{"formula": "amorphous oxide with a metal composition of In:Ga:Zn = 1:3:6", "case": "Zn atom (bonded to 4 O; 2.84 Å from the defect) at interstitial H (charge -1; as H on metal; nearest metals Zn at 1.6 Å, Zn at 1.7 Å, Zn at 2.8 Å, Zn at 2.8 Å and Ga at 2.9 Å)", "xc": "LAK on r2SCAN geometries", "remark": "such values missed their lab check; a learned potential made the glass; usually not the lowest form at this charge; includes a lasting rearrangement of the glass", "quadrupole coupling C_Q of ⁶⁷Zn [MHz]": 13.8}
{"formula": "indium zinc oxide (amorphous, 1 In per 2 Zn)", "case": "Zn atom (bonded to 4 O; 2.43 Å from the defect) at interstitial H (charge -1; as a hydroxyl; nearest metals Zn at 2.3 Å, Zn at 2.4 Å, In at 2.8 Å, Zn at 3.0 Å and In at 3.0 Å)", "xc": "LAK on r2SCAN geometries", "remark": "such values missed their lab check; a learned potential made the glass; it may ionize in a larger cell; metals trap two of the electrons, and in HSE06 such forms are almost never as stable as charge +1", "quadrupole coupling C_Q of ⁶⁷Zn [MHz]": 19.3}